Formula; Space group; Case; Functional; Remark; Result; experimental value
α-tin monoxide; -; sheet, 3 layers; r2SCAN+D3(BJ); -; electron affinity 3.78 eV; SnO (P4/nmm): electron affinity = 3.8 eV (printed film about 4 nm thick, UPS)
rhombohedral Cu6Zn; #166; -; PET-MAD-S 1.6 (machine-learned potential); without LO-TO splitting; highest zone-center phonon frequency 248 cm⁻¹; -
trigonal Ce2S2Te; #164; neutral Te monovacancy (VTe), 30-atom cell, from the pure elements; MACE-MPA-0+D3(BJ) (machine-learned potential); -; formation energy 3.62 eV; -
cobalt triantimonide skutterudite; -; neutral Sb monovacancy (VSb), 32-atom cell; GGA-PBE; -; "net spin moment of the cell 1 μB; largest spin moment on one atom 0.428 μB"; -
monoclinic ordered Mg0.5Zn0.5O; #12; -; rigid-ion Morse (force field); -; volume 9.3 Å³ per atom; -
zircon-type BTaO4; -; (100) facet, 9.3 Å film; r²SCAN; -; surface energy 1.45 J/m²; -
half-Heusler MnPtSb; -; (110) facet, 8.8 Å film; GGA-PBE; -; "density of states within about 0.2 eV of the Fermi level 0.382 states/eV per atom; spin polarisation near the Fermi level 42.01 %; largest spin moment on one atom 3.969 μB"; -
orthorhombic ZrNb3; #65; -; GGA-PBEsol; -; volume 18.5 Å³ per atom; -
tetragonal YScN2; #123; (110) facet, 7.1 Å film; GGA-PBE; -; surface energy 0.96 J/m²; -
trigonal Ge2SiC; #156; (11-20) facet, 5.4 Å film; PBE+D3(BJ); -; work function 4.97 eV; -
triclinic ScInGa2Al4O12; #1; -; HSEsol; -; calculated band gap 4.95 eV; -
rhombohedral ordered In0.5Ga0.5ScO3; #146; -; GGA-PBEsol; -; "density 5.404 g/cm³; mean distance to the nearest neighbour 2.017 Å; lattice constant a 5.272 Å; lattice constant c 14.18 Å; mean distance from Sc to its 6 nearest neighbours 2.120 Å"; -
monoclinic ordered TiSi0.5Ge0.5; #11; -; LDA; doubtful: it includes the strain energy of another functional's geometry; formation energy -0.75 eV per atom; -
Ga3Al3P2As4; P3m1; neutral Ga vacancy (site 2 of 3), 36-atom cell, from the pure elements; GGA-PBEsol; doubtful; formation energy 3.16 eV; -
rhombohedral SrCu4As2; #166; (10-10) facet, 3.6 Å film; r²SCAN; doubtful: it includes the strain energy of another functional's geometry; surface energy 1.05 J/m²; -
GaAl4P5; R3m; (11-20) surface, 5.8 Å film; PET-OMAD-S (machine-learned potential); -; surface energy 1.04 J/m²; -
BiSbSeTe2; P2/m; -; PET-OMat-S+D3(BJ) (machine-learned potential); -; volume 30.7 Å³ per atom; -
monoclinic InGaAlAs3; #8; (010) facet, 8.2 Å film; GGA-PBEsol; -; ionization potential 5.11 eV; -
HfO2 (hafnium oxide); -; (001) film, about 8 Å thick; HSE06@PBE; -; calculated band gap 4.78 eV; -
FeRh (iron rhodium); -; (110) film, about 10 Å thick, with Al for the outermost Fe; LDA; -; "density of states within about 0.2 eV of the Fermi level 0.834 states/eV per atom; spin polarisation near the Fermi level -46.35 %; largest spin moment on one atom 3.177 μB"; -
trigonal ordered Ga0.75Al0.25P0.5As0.5; #156; neutral P on the Ga site (PGa) (next to 4 As), 32-atom cell; GGA-PBEsol; -; "mean outward shift of the defect site's first shell of neighbours 0.033 Å; largest shift of a host atom 0.050 Å"; -
Ge3N4; P31c; neutral N vacancy (site 2 of 4), 28-atom cell; r²SCAN; -; "mean outward shift of the defect site's first shell of neighbours -0.086 Å; largest shift of a host atom 0.090 Å"; -
monoclinic ordered Si1.5Ge1.5N4; #5; -; MACE-MPA-0 (machine-learned potential); -; volume 10.7 Å³ per atom; -
wurtzite aluminum arsenide; -; (10-10) facet, 10.4 Å film; r²SCAN; doubtful: it includes the strain energy of another functional's geometry; surface energy 0.77 J/m²; -
monoclinic Y2GeSiO7; #8; N substitutional on O (NO) (site 5 of 5), 1 in 21; LDA; doubtful: it includes the strain energy of another functional's geometry; substitution energy 5.21 eV; -
YSc2InN4; I-4m2; (100) surface, 7.0 Å film; GGA-PBE; -; electron affinity 2.95 eV; -
theta-alumina; #12; (100) facet, 5.8 Å film; HSE06@PBE; -; electron affinity 2.39 eV; Al2O3 (phase not stated): electron affinity = 1 eV
rhombohedral ordered Ga0.5Al0.5Sb; #160; (11-20) facet, 11.0 Å film; GGA-PBE; -; "mean distance to the nearest neighbour 2.680 Å; distance between the film's outermost nuclei 9.351 Å; shortest distance between two atoms 2.659 Å"; -
tetragonal RuNiSi4; #123; Ir substitutional on Ru (IrRu), 1 in 4; LDA; doubtful: it includes the strain energy of another functional's geometry; substitution energy -0.62 eV; -
orthorhombic Fe6Co5Ni; #47; Cu substitutional on Fe (CuFe) (next to 6 Co and 2 Ni), 16.7% Cu; WC; -; "density of states within about 0.4 eV of the Fermi level 0.780 states/eV per atom; spin polarisation near the Fermi level -54.23 %; net spin moment of the cell 22.44 μB; largest spin moment on one atom 2.733 μB"; -
ScInN2; Cm; -; GGA-PBEsol; -; mean electron effective mass 0.49 electron masses; -
rhombohedral Co3IrSi4; #146; Ga substitutional on Si (GaSi) (next to 6 Co, 1 Ir and 6 Si), 1 in 16; r²SCAN; doubtful: it includes the strain energy of another functional's geometry; substitution energy 0.40 eV; -